Simulation summary

Calculations on MoCl5 adsorbed on a full inhibitor layer of acetic acid (bound by AcOH + OH* → C2H3O2* + H2O; 0.7 per nm²) on methylated amorphous SiO2 with 2.8 Si-CH3/nm² and 1.4 OH/nm² (model of SiOCH) (lateral cell area: 1.45 nm²) with transition-state theory on HSE06-D3(BJ)//r2SCAN+rVV10 (remark: not checked against measurements; one patch of a glass that a learned potential made; the slab may have a lower form; with estimated vibrations) yield a log10 k_des (k_des in s⁻¹) for desorption of the intact molecule at 250 °C of 11.6 and a log10 k_des (k_des in s⁻¹) for desorption of the intact molecule at 400 °C of 12.7.